With HSE06, we obtain for a substitutional Pd atom (PdC) in diamond (carbon) (charge -2, spin 1, about C3v symmetry, nucleus: C with 4 C at 1.52 to 1.55 Å, 3.93 Å from the atom with the most spin, mean of 6 alike) an isotropic HFCC for ¹³C of 20.1 MHz, a dipolar ¹³C hyperfine coupling constant T (A∥ = a_iso + 2T) of 1.52 MHz, an atomic spin population (Voronoi partitioning) of 0.027 electrons, an atomic s spin population ρs (PAW sphere) of 0.005 electrons and a local p-channel spin population (PAW-sphere projection) of 0.014 electrons.

With r2SCAN on HSE06 geometries, we obtain for P on C's site next to vanadium (V, which isn't a vacancy) on Si's site in 4H-SiC (P63mc) (4H polytype, charge +1, spin 1/2, on the quasi-cubic site of C and the quasi-cubic site of Si, about Cs symmetry, nucleus: C with 3 Si at 1.87 to 1.91 Å and 1 V at 1.89 Å, 1.89 Å from the atom with the most spin) (remark: in a test radical the isotropic part was over 25% off the all-electron value) an isotropic HFCC for ¹³C of -19.2 MHz and a dipolar ¹³C hyperfine coupling constant T (A∥ = a_iso + 2T) of -2.24 MHz.

Calculations on C on O's site next to Sr on Hf's site in HfZrO4 (Pc) (polar orthorhombic phase, Hf and Zr in alternate (001) planes, charge -1, spin 1/2, on the O site with 2 Hf and 1 Zr at a mean 2.11 Å, about C1 symmetry, nucleus: C with 1 O at 1.45 Å, 1 Zr at 2.17 Å, 2 Hf at 2.17 to 2.86 Å and 1 Sr at 2.61 Å, part of the defect and with the most spin) with r2SCAN on HSE06 geometries (remark: in a test radical the isotropic part was over 25% off the all-electron value) yield an isotropic HFCC for ¹³C of 130 MHz and a dipolar ¹³C hyperfine coupling constant T (A∥ = a_iso + 2T) of 66.3 MHz.